{"compound": "amorphous InGaZnO4 of low density (5.24 g/cm³)", "system": "O atom (bonded to 1 In, 2 Ga and 1 Zn; 3.48 Å from the defect) at interstitial H (charge -1; as a hydroxyl; nearest metals Zn at 2.4 Å, Zn at 2.4 Å, Ga at 2.6 Å, In at 2.9 Å and In at 3.5 Å)", "method": "LAK on r²SCAN geometries", "remark": "such values missed their lab check; a learned potential made the glass; it may ionize in a larger cell; metals trap two of the electrons, and in HSE06 such forms are almost never as stable as charge +1", "quadrupole coupling C_Q of ¹⁷O [MHz]": -3.43}
{"compound": "amorphous oxide of In and Ga in the atomic ratio 1:1", "system": "O atom (bonded to 1 In and 2 Ga at 1.82 to 2.19 Å), defect-free, melt-quenched sample 2", "method": "r²SCAN with semicore states", "remark": "such values missed their lab check; a learned potential made the glass", "quadrupole coupling C_Q of ¹⁷O [MHz]": 4.94}
{"compound": "a-InGaZnO (In:Ga:Zn = 2:1:1)", "system": "O atom (bonded to 2 In and 1 Ga; 2.77 Å from the defect) at interstitial H (charge -1; as H on metal; nearest metals In at 1.9 Å, In at 2.0 Å, Ga at 3.2 Å, Ga at 3.3 Å and In at 3.3 Å)", "method": "r2SCAN", "remark": "such values missed their lab check; a learned potential made the glass; usually not the lowest form at this charge; the sign means little, as η is near 1", "quadrupole coupling C_Q of ¹⁷O [MHz]": -5.50, "field-gradient asymmetry η": 0.93}
{"compound": "a-InGaZnO (In:Ga:Zn = 2:2:1)", "system": "O atom (bonded to 1 In, 1 Ga and 1 Zn; 3.11 Å from the defect) at interstitial H (charge -1; as H on metal; nearest metals In at 1.7 Å, Ga at 2.5 Å, Ga at 2.6 Å, Zn at 3.2 Å and Ga at 3.3 Å)", "method": "r2SCAN", "remark": "such values missed their lab check; a learned potential made the glass; usually not the lowest form at this charge; includes a lasting rearrangement of the glass", "quadrupole coupling C_Q of ¹⁷O [MHz]": 4.47, "field-gradient asymmetry η": 0.13}
{"compound": "a-InGaZnO (In:Ga:Zn = 1:4:1)", "system": "O atom (bonded to 2 In and 1 Ga; 3.02 Å from the defect) at interstitial H (charge -1; as H on metal; nearest metals In at 1.9 Å, In at 2.0 Å, Zn at 2.8 Å, In at 2.9 Å and Ga at 3.2 Å)", "method": "HSE06 on r²SCAN geometries", "remark": "such values missed their lab check; a learned potential made the glass; usually not the lowest form at this charge; the sign means little, as η is near 1", "quadrupole coupling C_Q of ¹⁷O [MHz]": 5.55}
{"compound": "a-InGaZnO (In:Ga:Zn = 1:3:6)", "system": "O atom (bonded to 2 In and 2 Zn; 2.76 Å from the defect) at an O vacancy (charge +2; the missing O was bonded to 1 In and 2 Zn; nearest metals In at 2.3 Å, Zn at 2.6 Å, Zn at 2.9 Å, Zn at 2.9 Å and Zn at 3.1 Å)", "method": "LAK on r²SCAN geometries", "remark": "such values missed their lab check; a learned potential made the glass", "quadrupole coupling C_Q of ¹⁷O [MHz]": -4.20}
{"compound": "Ga2O3 (amorphous)", "system": "O atom (bonded to 3 Ga at 1.85 to 1.99 Å), defect-free, melt-quenched sample 2", "method": "LAK on r²SCAN geometries", "remark": "such values missed their lab check; a learned potential made the glass", "quadrupole coupling C_Q of ¹⁷O [MHz]": 4.80}
{"compound": "a-InGaZnO (In:Ga:Zn = 3:1:2)", "system": "O atom (bonded to 3 In and 1 Ga at 2.11 to 2.32 Å), defect-free, melt-quenched sample 4", "method": "HSE06 on r²SCAN geometries", "remark": "such values missed their lab check; a learned potential made the glass", "quadrupole coupling C_Q of ¹⁷O [MHz]": 2.34}
{"compound": "a-InGaZnO (In:Ga:Zn = 1:2:1)", "system": "O atom (bonded to 2 In and 1 Ga; 3.25 Å from the defect) at an O vacancy holding two H (charge 0; as two H on metals; the missing O was bonded to 3 In; nearest metals In at 2.1 Å, In at 2.1 Å, In at 2.1 Å, Ga at 3.2 Å and Zn at 3.7 Å)", "method": "HSE06 on r²SCAN geometries", "remark": "such values missed their lab check; a learned potential made the glass", "quadrupole coupling C_Q of ¹⁷O [MHz]": 5.03}
{"compound": "a-InGaZnO (In:Ga:Zn = 5:1:3)", "system": "O atom (bonded to 3 In and 1 Zn; 3.78 Å from the defect) at interstitial H (charge -1; as H on metal; nearest metals In at 1.8 Å, In at 2.1 Å, Zn at 2.3 Å, In at 3.2 Å and In at 3.3 Å)", "method": "LAK on r²SCAN geometries", "remark": "such values missed their lab check; a learned potential made the glass; usually not the lowest form at this charge; includes a lasting rearrangement of the glass", "quadrupole coupling C_Q of ¹⁷O [MHz]": 1.54}
{"compound": "In2O3 (amorphous)", "system": "O atom (bonded to 4 In at 2.12 to 2.31 Å), defect-free, melt-quenched sample 1", "method": "r²SCAN with semicore states", "remark": "such values missed their lab check; a learned potential made the glass", "quadrupole coupling C_Q of ¹⁷O [MHz]": 3.47}